GeMn$_6$Nb$_6$Si$_3$Zn$_2$ (space group P-6, hexagonal) by r²SCAN => net magnetization 0.9 μ_B/atom
Mg$_2$S$_2$Si$_3$Te$_6$ (space group C2, monoclinic) by r2SCAN+rVV10 => net magnetization 0.0 μ_B/atom
As$_2$In$_4$S$_3$ (space group Cc, monoclinic) by r2SCAN+rVV10 => net magnetization 0.0 μ_B/atom
Ca$_2$InRu (space group Immm, orthorhombic) by r²SCAN => net magnetization 0.0 μ_B/atom
B$_2$CoOs$_4$Sc$_2$W (space group P4/mbm, tetragonal) by r²SCAN (remark: the magnetic order is undecided) => net magnetization 0.0 μ_B/atom
YPdRuO5 (space group Pnma) by r²SCAN => net magnetization 0.0 μ_B/atom
Cu$_3$RuSi$_3$ (space group P2$_1$/m, monoclinic) by r²SCAN => net magnetization 0.0 μ_B/atom
AlBaO$_4$Rh (space group P-1, triclinic) by r²SCAN => net magnetization 0.0 μ_B/atom
AlBaInSi (space group Pmn2$_1$, orthorhombic) by r²SCAN => net magnetization 0.0 μ_B/atom
GaAl4N5 (space group Cc) by r²SCAN => net magnetization 0.0 μ_B/atom
BaCrO$_3$ (space group P4/mbm, tetragonal) by r²SCAN => net magnetization 0.0 μ_B/atom
FeMnO$_5$P (space group P4$_1$22, tetragonal) by r2SCAN+U => net magnetization 0.0 μ_B/atom